r2SCAN+D3(BJ) run on monoclinic Hf₃Se₄Te₂ in C2/m, No. 12 finished: volume = 27.4 Å3/atom
r2SCAN+SOC run on orthorhombic ordered Ta₀.₂₅Nb₀.₇₅Mo in Pmmm, No. 47 finished: volume = 16.7 Å3/atom